Simulation summary

RbMg4Sb3 [No. 123] by PBEsol (remark: doubtful) -> average ε_∞ 9.208, isotropically averaged refractive index n(λ → ∞) 3.034
C9Cl5N [P-1] by r²SCAN -> average ε_∞ 3.164, isotropically averaged refractive index n(λ → ∞) 1.779
Tl2GeClBr3 [No. 71] by PBEsol (remark: doubtful) -> average ε_∞ 9.240, absorption index k at 589 nm 0.388, refractive index n (λ = 193 nm) 1.101, isotropically averaged refractive index n(λ → ∞) 3.040
CaSc2Te4 [I422] by PBEsol (remark: doubtful) -> average ε_∞ 10.70, isotropically averaged refractive index n(λ → ∞) 3.271